According to PBEsol, Ru_Fe (site 1 of 2) in NiIr₇Fe₄ [P3̄m1] (6.25% Ru-doped) (remark: doubtful: differences from other cells or methods may come from unequal k-meshes, smearings or other settings) has a cell spin magnetic moment of 33.44 μB. According to HSE06, Va_N⁰ (4-fold site) in TiBaN₂ [P4/nmm] (cell size N_atoms = 32) (remark: doubtful) has a cell spin magnetic moment of 0.500 μB and a maximum spin magnetic moment on a single atom of 0.050 μB. According to r²SCAN+D3(BJ), Ga substituting for C (site 3 of 4) in AgC4NH3I [P-1] (1 in 16) has a cell spin magnetic moment of 1 μB and a maximum spin magnetic moment on a single atom of 0.223 μB. According to PBEsol, As_O (2-fold site) in VCoO₄ [Cmcm] (1 in every 24 substituted) has a cell spin magnetic moment of 9 μB and a maximum spin magnetic moment on a single atom of 2.397 μB. At the HSE06 level, Ni_Ga in wurtzite GaP [P6₃mc] (1 in every 18 substituted) (remark: doubtful) shows a cell spin magnetic moment of 3 μB and a maximum spin magnetic moment on a single atom of 1.404 μB. According to r²SCAN0, Va_Po⁰ in Ba₂PoMnO₆ [Fm3̄m] (cell size N_atoms = 40) (remark: not the ground state; doubtful) has a cell spin magnetic moment of 8 μB. According to revPBE0, Po_Sc⁰ in ScPoBr [Pmmn] (cell size N_atoms = 24) (remark: doubtful) has a cell spin magnetic moment of 1 μB. According to PBEsol, B_Ge in GaNaGeS₄ [I4̄] (1 in every 4 substituted) has a cell spin magnetic moment of 1 μB and a maximum spin magnetic moment on a single atom of 0.104 μB. According to vdW-DF-cx, Cd substituting for V in TiVCl6 [C2/m] (1 in 4) has a cell spin magnetic moment of 3 μB and a maximum spin magnetic moment on a single atom of 2.308 μB. At the BEEF-vdW level, Ta_Ge in chalcopyrite CdGeP₂ [I4̄2d] (1 in every 8 substituted) shows a cell spin magnetic moment of 1 μB and a maximum spin magnetic moment on a single atom of 0.487 μB. According to PBEsol, a neutral Bi vacancy in LaTl2BiSe4 [P2/m] (32-atom cell) (remark: doubtful: the moment doesn't fit the electron count, so bands are partly filled on this k-mesh) has a cell spin magnetic moment of 0.568 μB and a maximum spin magnetic moment on a single atom of 0.059 μB. At the HISS level, Na_K in TiKF₂Cl₂ [P4/mmm] (1 in every 4 substituted) shows a cell spin magnetic moment of 4 μB and a maximum spin magnetic moment on a single atom of 0.785 μB.